r2SCAN gives Gd2MgHfO6 (P21/m) a formation energy per atom of -3.6 eV/atom.
r2SCAN predicts that Ag11As (C2/m) (NSP calculation) has a formation energy per atom of 0.0 eV/atom.
r2SCAN+U predicts that MgNi3O4 (P63mc) has a formation energy per atom of -1.6 eV/atom.
r2SCAN gives Ti4Ge3Sb5 (P-42m) a formation energy per atom of -0.4 eV/atom.
r2SCAN+rVV10 predicts that calcium ferrite-type MgAl2O4 (Pnma) has a formation energy per atom of -3.2 eV/atom. When MgAl2O4 (spinel, Fd-3m) is measured, the formation enthalpy is -552.8 kcal/mol (298 K).
r2SCAN+rVV10 predicts that half-Heusler LiMgSb (F-43m) has a formation energy per atom of -0.7 eV/atom.
r2SCAN+U gives Ir2Mo3O12 (R-3c) a formation energy per atom of -1.6 eV/atom.
r2SCAN predicts that KBa2PCl2 (P63/mmc) has a formation energy per atom of -2.0 eV/atom.
r2SCAN+rVV10 predicts that NbSbO5 (Cc) has a formation energy per atom of -2.2 eV/atom.
HSE06 gives NaSrLaW3O12 (I-4) a formation energy per atom of -2.6 eV/atom.
PBEsol predicts that AcRhSi3 (I4mm) has a formation energy per atom of -0.8 eV/atom.
r2SCAN+rVV10 predicts that KHf4N5 (R-3m) has a formation energy per atom of -1.8 eV/atom.
r2SCAN predicts that BaZr4N6 (P2/m) has a formation energy per atom of -1.7 eV/atom.
r2SCAN predicts that MnFe4NSe4 (P2/c) has a formation energy per atom of -0.4 eV/atom.
r2SCAN gives Hf6Ni7Ga16 (Fm-3m) a formation energy per atom of -0.5 eV/atom.
PBEsol predicts that MgPt4Sn (I4/mmm) has a formation energy per atom of -0.4 eV/atom.